| Crystal | Space group | Theory | Remark | Highest optical phonon frequency at Γ [cm-1] |
|---|---|---|---|---|
| Co1 Fe1 Ni1 Pt1 | Pmmm, #47 | EAM (force field) | without LO-TO splitting | 278 |
| magnesium boron nitride | P4/mmm, #123 | SOGGA11 | without LO-TO splitting | 1745 |
| P4 Sc5 Se1 | Immm, #71 | SevenNet-l3i5 (machine-learned potential) | without LO-TO splitting | 285 |
| K2BiRuO6 | Fm-3m | MACE-MPA-0 (machine-learned potential) | without LO-TO splitting | 618 |
| Pb1 Sn4 Te5 | R-3m, #166 | PET-MAD-S 1.6 (machine-learned potential) | without LO-TO splitting | 136 |
| C2H9N4O4As | Cc | PET-MAD-S 1.6+D3(BJ) (machine-learned potential) | without LO-TO splitting | 3550 |
| La2Ag3Pd | Pmm2 | SevenNet-0 (machine-learned potential) | without LO-TO splitting | 163 |
| Si4 Ti2 W1 Zr1 | Pmmm, #47 | PET-OMat-S (machine-learned potential) | without LO-TO splitting | 383 |
| Cd1 S3 Se2 Zn4 | R3m, #160 | PET-MAD-S 1.6 (machine-learned potential) | without LO-TO splitting | 286 |
| Se8 Ti3 Zr1 | R-3m, #166 | HSE06+D3(BJ) | without LO-TO splitting | 326 |
| Cl6 In1 K1 Zn1 | P312, #149 | GGA-PBEsol | without LO-TO splitting | 273 |
| Cd1 Mg1 O4 Zn2 | P3m1, #156 | MACE-MPA-0 (machine-learned potential) | without LO-TO splitting | 560 |
| As3 Cd2 Sr2 | C2/m, #12 | SevenNet-l3i5 (machine-learned potential) | without LO-TO splitting | 203 |
| Ba1 O1 Se2 Si1 | P2_12_12_1, #19 | GGA-PBEsol | without LO-TO splitting | 925 |
| Cd2HfZrN4 | P2/m | GGA-PBEsol | without LO-TO splitting | 611 |
| Ca1 Gd1 S1 Se1 | P4mm, #99 | GGA-PBEsol | not the ground state; without LO-TO splitting | 279 |
| CsCl-type plutonium monoselenide | - | HSE | doubtful; without LO-TO splitting | 109 |
| Mg1 Pb2 Sn1 Te4 | P2/m, #10 | MACE-MPA-0 (machine-learned potential) | without LO-TO splitting | 159 |
| As2 La1 Na3 | P-3m1, #164 | PET-MAD-S 1.6 (machine-learned potential) | without LO-TO splitting | 244 |
| I1 Mg1 O6 Tl1 | P312, #149 | SevenNet-0 (machine-learned potential) | without LO-TO splitting | 637 |
| HfAuZn4 | F-43m | PET-MAD-S 1.6 (machine-learned potential) | without LO-TO splitting | 293 |
| Gd1 In1 S2 | R-3m, #166 | MACE-MPA-0 (machine-learned potential) | without LO-TO splitting | 247 |
| Ge4 W3 | I4/mmm, #139 | PET-OMAD-S (machine-learned potential) | without LO-TO splitting | 255 |
| Al2 C1 Hf2 | R-3m, #166 | PET-MAD-S 1.6 (machine-learned potential) | without LO-TO splitting | 612 |